Calculated properties

crystal & system & method & remark & result \\
\hline
amorphous phase of TiSi₂O₆ & one Cl2 molecule & r2SCAN+rVV10 & not checked against measurements; a learned potential made the glass; for the intact gas, which may also react with the glass; in some cells counted from a lower form of the glass & energy of solution at the energetically preferred site (w.r.t. the free gas, negative means bound, median of 5 model cells) -0.57 eV; energy of solution from the free gas into the most stable site, zero-point energy included (negative if bound, median of 5 simulation cells) -0.54 eV \\
amorphous phase of Na₂Si₂O₅ & one He atom & r2SCAN+rVV10 & not checked against measurements; a learned potential made the glass & energy of solution at the energetically preferred site (w.r.t. the free gas, negative means bound, median of 5 model cells) -0.02 eV; energy of solution from the free gas into the most stable site, zero-point energy included (negative if bound, median of 5 simulation cells) 0.00 eV \\
x = 1.75 composition of a-SiOₓ modeled by Si₄₀O₇₀ & one HF molecule & r2SCAN+rVV10 & not checked against measurements; the glass is a bond-switching model & energy of solution at the energetically preferred site (w.r.t. the free gas, negative means bound, median of 5 model cells) -0.57 eV; energy of solution from the free gas into the most stable site, zero-point energy included (negative if bound, median of 5 simulation cells) -0.49 eV \\
amorphous phase of Nb₂O₅ & one triplet O2 molecule & rev-vdW-DF2 on r2SCAN+rVV10 geometries & not checked against measurements; a learned potential made the glass; the search can miss sites where the gas takes an electron or reacts; in some cells counted from a lower form of the glass & energy of solution at the energetically preferred site (w.r.t. the free gas, negative means bound, median of 5 model cells) -0.01 eV \\
amorphous phase of In₂O₃ & one H2O molecule & r2SCAN on r2SCAN+rVV10 geometries & not checked against measurements; a learned potential made the glass; for the intact gas, which may also react with the glass; in some cells the energy may include a settling of the glass, or a lower site may be missing & energy of solution at the energetically preferred site (w.r.t. the free gas, negative means bound, median of 5 model cells) 0.13 eV \\